[r2SCAN] alpha-quartz silica (P3₂21), nearest-neighbor C_Si–N_O pair, charge 0, C1 symmetry, atom: the defect's N, with 1 C and 1 Si as neighbours: bond angle C-N-Si = 136 degrees